Simulation summary

DD-PBE0 on HSE06 geometries gives hafnium-site aluminum in monoclinic HfO$_2$ [P2$_1$/c, monoclinic] (charge +1, spin 1, about C1 symmetry, nucleus: O with 3 Hf at 2.05 to 2.15 Å, 4.65 Å from the atom with the most spin) (remark: a lower, rearranged state exists; the sign means little, as η is near 1) a ¹⁷O nuclear quadrupole coupling e²Qq/h of -0.87 MHz. r2SCAN on HSE06 geometries gives oxygen-site carbon in rocksalt MgO (charge -1, spin 1/2, about D3d symmetry, nucleus: O with 6 Mg at 2.04 to 2.14 Å, 3.07 Å from the atom with the most spin, mean of 6 alike) a ¹⁷O nuclear quadrupole coupling e²Qq/h of 0.88 MHz and a Voronoi spin population of the atom of -0.002 electrons. r2SCAN on HSE06 geometries predicts that interstitial Ir in alpha-quartz SiO2 [P3221] (charge +1, spin 1, about C2 symmetry, nucleus: O with 2 Si at 1.62 to 1.64 Å, 2.58 Å from the atom with the most spin, mean of 2 alike) has a ¹⁷O nuclear quadrupole coupling e²Qq/h of -5.11 MHz and a Voronoi spin population of the atom of 0.061 electrons. r2SCAN on HSE06 geometries predicts that titanium-site iron in rutile TiO$_2$ [P4$_2$/mnm, tetragonal] (charge 0, spin 2, about D2h symmetry, nucleus: O with 1 Fe at 1.87 Å and 2 Ti at 1.94 to 2.07 Å, 1.87 Å from the atom with the most spin, mean of 4 alike) has a ¹⁷O nuclear quadrupole coupling e²Qq/h of -4.29 MHz and a Voronoi spin population of the atom of 0.071 electrons. hybrid DFT (HSE06) gives a zinc vacancy defect paired with indium-site hafnium in InGaZnO$_4$ [P2/m, monoclinic] (Ga and Zn ordered in rows, charge 0, spin 1/2, on the In site with 6 O at a mean 2.19 Å, about C1 symmetry, nucleus: O with 1 Hf at 2.00 Å and 2 In at 2.11 Å, 3.06 Å from the atom with the most spin) (remark: this charge is never the stable one; the sign means little, as η is near 1) a ¹⁷O nuclear quadrupole coupling e²Qq/h of 3.27 MHz and a η$_{EFG}$ of 0.95. r2SCAN on HSE06 geometries gives Si on Al's site next to a vacancy of O in alpha-Al2O3 [R-3c] (charge 0, spin 1/2, about C1 symmetry, nucleus: O with 1 Si at 1.78 Å and 3 Al at 1.86 to 2.03 Å, 1.78 Å from the atom with the most spin) (remark: this charge is never the stable one) a ¹⁷O nuclear quadrupole coupling e²Qq/h of 3.03 MHz and a Voronoi spin population of the atom of 0.024 electrons. r2SCAN on HSE06 geometries predicts that an oxygen vacancy defect in zircon (ZrSiO$_4$) (charge -1, spin 1/2, about Cs symmetry, nucleus: O with 1 Si at 1.64 Å and 2 Zr at 2.11 to 2.25 Å, 2.25 Å from the atom with the most spin) has a ¹⁷O nuclear quadrupole coupling e²Qq/h of -3.19 MHz and a Voronoi spin population of the atom of 0.022 electrons. r2SCAN on HSE06 geometries predicts that oxygen-site arsenic in wurtzite ZnO (charge 0, spin 1/2, about Cs symmetry, nucleus: O with 4 Zn at 1.97 to 1.98 Å, 3.21 Å from the atom with the most spin) has a ¹⁷O nuclear quadrupole coupling e²Qq/h of -0.95 MHz and a Voronoi spin population of the atom of 0.067 electrons. r2SCAN on HSE06 geometries predicts that C on N's site next to a vacancy of N in Si2N2O [Cmc21] (charge +3, spin 1/2, about C1 symmetry, nucleus: O with 2 Si at 1.62 to 1.63 Å, 2.79 Å from the atom with the most spin) has a ¹⁷O nuclear quadrupole coupling e²Qq/h of -4.92 MHz and a Voronoi spin population of the atom of 0.028 electrons. hybrid DFT (HSE06) gives a silicon vacancy defect in zircon-type HfSiO$_4$ (charge +1, spin 3/2, about Cs symmetry, nucleus: O with 1 Si at 1.63 Å and 2 Hf at 2.15 to 2.31 Å, 2.19 Å from the atom with the most spin) (remark: this charge is never the stable one; a lower, rearranged state exists; the state is in doubt; the ground state is unsure; the sign means little, as η is near 1) a ¹⁷O nuclear quadrupole coupling e²Qq/h of -3.87 MHz and a η$_{EFG}$ of 0.96. r2SCAN on HSE06 geometries gives zirconium-site titanium in monoclinic ZrO$_2$ (charge -2, spin 1, about C1 symmetry, nucleus: O with 2 Zr at 1.98 to 2.08 Å and 1 Ti at 2.15 Å, 2.15 Å from the atom with the most spin) a ¹⁷O nuclear quadrupole coupling e²Qq/h of 0.31 MHz and a Voronoi spin population of the atom of 0.016 electrons. DD-PBE0 on HSE06 geometries gives Fe on Hf's site in HfZrO4 [Pc] (polar orthorhombic phase, Hf and Zr in alternate (001) planes, charge +2, spin 2, about C1 symmetry, nucleus: O with 1 Fe at 1.79 Å, 1 Zr at 2.53 Å and 1 Hf at 2.78 Å, 1.79 Å from the atom with the most spin) (remark: a lower, rearranged state exists; the ground state is unsure; the sign means little, as η is near 1) a ¹⁷O nuclear quadrupole coupling e²Qq/h of 7.48 MHz. r2SCAN on HSE06 geometries predicts that a gallium vacancy defect in beta-Ga$_2$O$_3$ [C2/m, monoclinic] (charge +2, spin 3/2, on the Ga site with 4 O at a mean 1.84 Å, about C1 symmetry, nucleus: O with 1 O at 1.31 Å and 2 Ga at 2.01 to 2.22 Å, 5.48 Å from the atom with the most spin) (remark: a lower, rearranged state exists; the state is in doubt; the ground state is unsure) has a ¹⁷O nuclear quadrupole coupling e²Qq/h of -13.5 MHz and a Voronoi spin population of the atom of 0.354 electrons. r2SCAN on HSE06 geometries predicts that an oxygen vacancy defect paired with oxygen-site carbon in bixbyite In$_2$O$_3$ (charge +1, spin 1/2, about C1 symmetry, nucleus: O with 4 In at 2.15 to 2.30 Å, 2.95 Å from the atom with the most spin) (remark: this charge is never the stable one) has a ¹⁷O nuclear quadrupole coupling e²Qq/h of 3.01 MHz and a Voronoi spin population of the atom of 0.049 electrons. r2SCAN on HSE06 geometries predicts that interstitial oxygen in C-type Y$_2$O$_3$ (charge -1, spin 1/2, about C1 symmetry, nucleus: O with 4 Y at 2.24 to 2.34 Å and 1 O at 2.29 Å, 2.29 Å from the atom with the most spin) (remark: this charge is never the stable one) has a ¹⁷O nuclear quadrupole coupling e²Qq/h of -3.93 MHz and a Voronoi spin population of the atom of 0.274 electrons.